{"compound": "TS1 for Ga–As cleavage by H3PO4 in the GaAs cluster model Ga(OH)2(H2O)-AsH2 in aqueous solution", "system": "2 further explicit waters, etchant at 1 mol/L, a path on which the metal first binds the new group; at this point: Ga-O forms", "method": "B3LYP-D4/C-PCM", "interatomic distance r(Ga-As) for the bond to the departing group [angstrom]": 2.410, "abs(ν_imag) [cm-1]": 68, "length of the forming Ga–O bond [angstrom]": 2.858, "angle of the bond being formed to the leaving-group bond [deg]": 88}
{"compound": "the first transition state in the aqueous cleavage of the Ga-As bond of Ga(OH)2(H2O)-AsH2 (a cluster model of GaAs) by water", "system": "4 further explicit waters, in pure water, hydrolysis; at this point: H transfer", "method": "B3LYP-D4/C-PCM", "interatomic distance r(Ga-As) for the bond to the departing group [angstrom]": 2.449, "abs(ν_imag) [cm-1]": 1011}
{"compound": "second transition state for Ga–As bond cleavage in Ga(OH)2(H2O)-AsH2 (GaAs cluster model) by H3PO4 in aqueous solution", "system": "6 further explicit waters, etchant at 1 mol/L, a path on which the metal first binds the new group; at this point: H transfer", "method": "B3LYP-D4/C-PCM", "interatomic distance r(Ga-As) for the bond to the departing group [angstrom]": 2.430, "abs(ν_imag) [cm-1]": 997}
{"compound": "fifth intermediate in the aqueous oxidation of the Ga-As bond of GaCl2(H2O)-AsH2 (a cluster model of GaAs) by Br2", "system": "3 further explicit waters, etchant at 1 mol/L, multistep oxidation; at this point: with the bond whole and a new group other than water on the metal after the oxidant has split", "method": "B3LYP-D4/C-PCM", "interatomic distance r(Ga-As) for the bond to the departing group [angstrom]": 2.505, "Ga–Br distance to the incoming group [angstrom]": 2.354, "angle between the newly bound group and the leaving group at the reaction center [deg]": 111}